First-principles data

[DFT (PBEsol)] WMoNi6 (space group P-6m2): density of states within about 0.2 eV of the Fermi level = 0.878 states/eV per atom
[DFT (r2SCAN)] TaMoIrCo5 (space group Amm2), +3% biaxial strain in the (001) plane (remark: doubtful): density of states within about 0.2 eV of the Fermi level = 0.762 states/eV per atom, spin polarisation near the Fermi level = -25.33 %, largest spin moment on one atom = 1.379 μB
[PET-OMAD-S (machine-learned potential)] Pt3Rh (space group Cmmm): volume = 14.6 Å³ per atom
[DFT (PBEsol)] La₄Ti₃O₁₂ (space group R-3), (0001) biaxial strain, ε∥ = -2.25%, ε⊥ = 0: mean distance to the nearest neighbour = 1.992 Å, shortest distance from O to its first shell of neighbours = 1.844 Å, longest distance from O to its first shell of neighbours = 2.045 Å